DFT results

DFT (PBE) predicts that H_i^{0} in In2GeSiO7 [Cm] (33-site supercell) has a displacement d_max of the most displaced host atom of 0.907 Å.
DFT (PBEsol) predicts that Si_i^{0} in ordered Si0.5Sn0.5 [P1] (24-site supercell) has a displacement d_max of the most displaced host atom of 1.542 Å.
DFT (PBEsol) gives a neutral F interstitial in MgZnSi2O6 [R3] (40-atom cell) a displacement d_max of the most displaced host atom of 1.016 Å.
DFT (PBE) predicts that Sb_i^{0} in gallium(III) antimonide [P3m1] (36-site supercell) has a displacement d_max of the most displaced host atom of 2.223 Å.
DFT (PBEsol) predicts that a neutral F interstitial in SnSi4C5 [Cm] (30-atom cell) has a displacement d_max of the most displaced host atom of 0.136 Å.
r2SCAN meta-GGA predicts that a neutral Cu interstitial in Na2PtC2 [P-3m1] (30-atom cell) has a displacement d_max of the most displaced host atom of 0.522 Å.
DFT (PBE) predicts that N_i^{0} in rock-salt scandium(III) nitride [Fm-3m] (32-site supercell) has a displacement d_max of the most displaced host atom of 0.603 Å.
PBE+D3(BJ) gives a neutral Se interstitial in TiSSe [P3m1] (27-atom cell) a displacement d_max of the most displaced host atom of 0.412 Å.
PBE+D3(BJ) gives S_i^{0} in ordered WS1.5Se0.5 [P3m1] (24-site supercell) a displacement d_max of the most displaced host atom of 0.992 Å.
DFT (PBE) gives Ge_i^{0} in ordered Ge1.5Si1.5N4 [P-6] (28-site supercell) a displacement d_max of the most displaced host atom of 0.085 Å.
r2SCAN meta-GGA predicts that Li_i^{0} in Ge2Si5C [I-4] (32-site supercell) has a displacement d_max of the most displaced host atom of 0.133 Å.
DFT (PBE) gives a neutral C interstitial in L12 MnNi3 [Pm-3m] (32-atom cell) a displacement d_max of the most displaced host atom of 0.074 Å.
DFT (PBEsol) predicts that O_i^{0} in rutile hafnium(IV) oxide (24-site supercell) has a displacement d_max of the most displaced host atom of 0.863 Å.
DFT (PBE) predicts that Cu_i^{0} in zinc orthosilicate [I-42d] (28-site supercell) has a displacement d_max of the most displaced host atom of 1.209 Å.
r2SCAN meta-GGA predicts that O_i^{0} in BaSr2Ti3O9 [P4/mmm] (30-site supercell) (remark: doubtful: the cell's symmetry or starting geometry may have kept it from a lower structure) has a displacement d_max of the most displaced host atom of 0.470 Å.
r2SCAN+D3(BJ) gives Be_i^{0} in SiS2-type beryllium dichloride (30-site supercell) a displacement d_max of the most displaced host atom of 1.549 Å.
DFT (PBE) predicts that V_O^{0} (site 2 of 6) in ordered Hf0.75Zr0.25O2 [Pmm2] (24-site supercell) has a displacement d_max of the most displaced host atom of 0.111 Å.
DFT (PBEsol) predicts that Y_i^{0} in yttrium orthoniobate [P2/c] (24-site supercell) has a displacement d_max of the most displaced host atom of 0.248 Å.
PBE+D3(BJ) predicts that F_i^{0} in ordered W0.25Mo0.75Se2 [P-6m2] (36-site supercell) has a displacement d_max of the most displaced host atom of 1.427 Å.
r2SCAN meta-GGA gives O_i^{0} in RuGe [Pm-3m] (32-site supercell) a displacement d_max of the most displaced host atom of 0.361 Å.
r2SCAN+D3(BJ) predicts that a neutral Li interstitial in skippenite (Bi2Se2Te) [R-3m] (35-atom cell) has a displacement d_max of the most displaced host atom of 0.314 Å.
DFT (PBE) gives V_Si^{0} in PbGeCSi [R3m] (28-site supercell) a displacement d_max of the most displaced host atom of 2.359 Å.
DFT (PBEsol) predicts that Li_i^{0} in magnesium tin nitride [P-6m2] (32-site supercell) has a displacement d_max of the most displaced host atom of 0.145 Å.
DFT-LDA predicts that a neutral Zn interstitial in Cd3ZnS4 [P3m1] (under -2.4% of biaxial strain in the (0001) plane (on the ordered crystal's own axes), 32-atom cell) has a displacement d_max of the most displaced host atom of 0.234 Å.
DFT (PBEsol) gives Co_i^{0} in HfCoSi [Imm2] (-0.75% biaxial strain in the (110) plane of the ordered structure, 24-atom supercell) a displacement d_max of the most displaced host atom of 0.124 Å.
PBE+D3(BJ) predicts that F_i^{0} in Sn2GeSe6 [C2/m] (27-site supercell) has a displacement d_max of the most displaced host atom of 1.653 Å.
rVV10 predicts that Cu_i^{0} in MoSeTe [P-6m2] (24-site supercell) has a displacement d_max of the most displaced host atom of 0.224 Å.
DFT (PBEsol) gives V_O^{0} (site 3 of 3) in SnSi2O6 [C2] (36-site supercell) a displacement d_max of the most displaced host atom of 0.528 Å.
DFT (PBE) gives a neutral H interstitial in CoNiAl2 [P4/mmm] (32-atom cell) a displacement d_max of the most displaced host atom of 0.108 Å.
DFT (PBE) predicts that H_i^{0} in WC-type tantalum(III) nitride (36-site supercell) has a displacement d_max of the most displaced host atom of 0.065 Å.
DFT (PBEsol) predicts that V_N^{0} in chalcopyrite magnesium silicon nitride [I-42d] (32-site supercell) has a displacement d_max of the most displaced host atom of 0.135 Å.
DFT (PBEsol) gives H_i^{0} in fcc zirconium (27-site supercell) a displacement d_max of the most displaced host atom of 0.028 Å.